First-principles data

We ran DFT-PBEsol on cubic perovskite caesium magnesium fluoride and found that its hole eff. mass (directional harmonic avg.) is 1.247 m0.
When tetragonal caesium lead iodide (CsPbI3) (I4/mcm) is calculated with PBE+D3, the hole eff. mass (directional harmonic avg.) is 0.198 m0.
We ran PBE+D3 on MgZn4S5 (R3m) (-1.5% biaxial strain in the (0001) plane) and found that its hole eff. mass (directional harmonic avg.) is 0.506 m0.
We ran r2SCAN+D3(BJ) on tetragonal Ga2S2Te (I41md) (remark: doubtful) and found that its hole eff. mass (directional harmonic avg.) is 1.689 m0.
When monoclinic ordered Ga0.5Sc0.25In0.25N (P2/m) is calculated with DFT-r2SCAN (remark: doubtful), the hole eff. mass (directional harmonic avg.) is 0.614 m0.
When orthorhombic Cr2GeO4F2 (Pnma) (on the lattice of V2GeO4F2) is calculated with r2SCAN+rVV10 (remark: doubtful), the hole eff. mass (directional harmonic avg.) is 5.878 m0.
We ran vdW-DF-cx on MnTiO2Br2 (Pmm2) (remark: doubtful: the gap is so narrow that the bands may be inverted) and found that its hole eff. mass (directional harmonic avg.) is 1.597 m0.
We ran MS2 on orthorhombic SnCs2Br3I3 (Fmm2) (+1.5% shear strain between [001] and [010]) (remark: doubtful) and found that its hole eff. mass (directional harmonic avg.) is 0.741 m0.
We ran DFT-PBEsol on monoclinic ordered GeS0.5Te0.5 (Cm) (remark: doubtful) and found that its hole eff. mass (directional harmonic avg.) is 0.071 m0.
When α-cristobalite-like carbon dioxide (-1.2% biaxial strain in the (001) plane) is calculated with PBEsol+D3, the hole eff. mass (directional harmonic avg.) is 1.389 m0.
When InTaC2 (P63mc) is calculated with DFT-PBE, the hole eff. mass (directional harmonic avg.) is 1.315 m0.
When rhombohedral MgB2ZrO6 (R-3) is calculated with DFT-PBEsol, the hole eff. mass (directional harmonic avg.) is 2.181 m0.
We ran DFT (LDA) on orthorhombic hafnium(IV) silicate (HfSiO4) (Fmmm) (+2.4% biaxial strain in the (100) plane) (remark: doubtful) and found that its hole eff. mass (directional harmonic avg.) is 1.545 m0.
We ran DFT-PBEsol on monoclinic HfCe3O8 (C2/m) (remark: doubtful) and found that its hole eff. mass (directional harmonic avg.) is 1.891 m0.
When tetragonal ordered SrHf0.5Ti0.5O3 (P4/mmm) is calculated with DFT-PBEsol (remark: doubtful), the hole eff. mass (directional harmonic avg.) is 1.258 m0.
When cubic GaSr2SbO6 (Fm-3m) is calculated with GLLB-SC (remark: doubtful), the hole eff. mass (directional harmonic avg.) is 1.234 m0.
When CsKS (F-43m) is calculated with DFT-PBEsol (remark: doubtful), the hole eff. mass (directional harmonic avg.) is 2.173 m0.
When NaBaZrBiO6 (F-43m) (+2.4% biaxial strain in the (001) plane) is calculated with DFT-PBE (remark: doubtful), the hole eff. mass (directional harmonic avg.) is 1.526 m0.
We ran DFT-r2SCAN on rhombohedral Be2NaBO3F2 (R32) (remark: doubtful: it relaxed to a cell whose proportions differ from the given one's by over 8%) and found that its hole eff. mass (directional harmonic avg.) is 2.377 m0.
We ran DFT-PBE on Tl3VSe4 (I-43m) (remark: doubtful) and found that its hole eff. mass (directional harmonic avg.) is 1.090 m0.
When hexagonal silicon(IV) oxide (SiO2) (P6222) is calculated with vdW-DF2 (remark: doubtful), the hole eff. mass (directional harmonic avg.) is 3.323 m0.
When ZrSnO4 (C2) (+1% biaxial strain in the (001) plane) is calculated with DFT-r2SCAN (remark: doubtful), the hole eff. mass (directional harmonic avg.) is 3.518 m0.
When rhombohedral lutetium orthoaluminate (LuAlO3) (R3c) (+1.6% biaxial strain in the (0001) plane) is calculated with DFT (LDA), the hole eff. mass (directional harmonic avg.) is 0.880 m0, the strain-induced change in total energy is 7.540 meV/atom and the average in-plane normal stress (+ tensile, − compressive) is 7.845 GPa.
We ran r2SCAN+rVV10 on monoclinic Y4PO4I (C2/m) (remark: doubtful) and found that its hole eff. mass (directional harmonic avg.) is 0.431 m0.